First-principles data

Compound, Symmetry, Case, Method, Result, measured
Sr3Ni2O5, "Immm, no. 71", -, DFT-r2SCAN, shear modulus G 76 GPa; tensile modulus 188 GPa, -
Ba2Ti6O13, C2/m, element: Ti, PBEsol+U+V (U and V by linear response), largest atomic magnetic moment from PBEsol+U+V 0.60 μB, -
RbNaZn3O4, Cm, -, DFT-HSE06, calculated band gap 2.9 eV, -
Tl2GeS3, "P-1, no. 2", -, r2SCAN+rVV10, B0 22 GPa, -
Ca2(O2)F2, "C2/m, no. 12", -, AFQMC on cohesion (with the RPA's size correction), auxiliary-field QMC cohesive energy E_coh 4.98 eV per atom; proportion of the cohesion energy arising from correlation effects 32 %, -
Ruddlesden-Popper Ba2RuO4, -, "j: 0.2, double counting: following, bands: pbesol, kelvin: 600", PBEsol+DMFT at 600 K with J = 0.2 eV, relative DMFT spectral weight of the magnetic ions at the poorer gap edge (taken as 0 for no gap or a gap set by a wide band) 0.00 %, -
Ti3SiO, "Cmcm, no. 63", -, DFT-r2SCAN, B0 182 GPa, -
K6Si2OS6, "P2_1/c, no. 14", -, DFT-HSE06, calculated band gap 4.3 eV, -
MgCdGe2As4, "I-4, no. 82", -, "a photovoltaic cell's simulation (drift-diffusion, with HSE06's gap and AMSET on r2SCAN's bands)", PCE under a 520 nm laser 26.8 %; PV cell fill factor under monochromatic laser light at 520 nm 80 %; zero-bias spectral responsivity (SR) at a laser wavelength of 520 nm 419 mA/W; Voc under 520 nm laser irradiation 0.80 V, -
Zn3MoN4, "Pmn2_1, no. 31", -, derived from r2SCAN and from the RPA on formation and cohesion (on r2SCAN's orbitals), absolute difference between the RPA and DFT formation energies 0.138 eV per atom, -
TlNbSe2 (0001), "P-6m2, no. 187", -, DFT-r2SCAN, surface energy 0.2 J/m2, -
ilmenite NaSbO3, "R-3, no. 148", -, DFT-HSE06, calculated band gap 4.8 eV, band gap = 3.6 eV (ilmenite)